## potassium hexafluoroarsenate (KAsF6) (#12), (010) surface, thickness t = 15.4 Å
r2SCAN results
valence band maximum below the vacuum level: 10.0 eV